First-principles data

Within r2SCAN meta-GGA, ZrWN (P3m1) (remark: without LO-TO splitting) is found to have a highest optical phonon frequency at Γ of 548 1/cm.

CdCl2 (R-3m) ((0001) biaxial strain, ε = +1.2%) was studied in PBE+D3(BJ) (remark: without LO-TO splitting), where its highest optical phonon frequency at Γ equals 222 1/cm.

cubic NbC (pressurized to 2 GPa) was studied in PET-OMAD-S (machine-learned potential) (remark: without LO-TO splitting), where its highest optical phonon frequency at Γ equals 525 1/cm. Experiment gives NbC (Fm-3m) at ambient pressure a zone-centre TO phonon of 17 THz (zone-centre optical mode, TO and LO not distinguished).

Within DFT (PBEsol), TiSiC2 (P-4m2) (remark: without LO-TO splitting) is found to have a highest optical phonon frequency at Γ of 760 1/cm.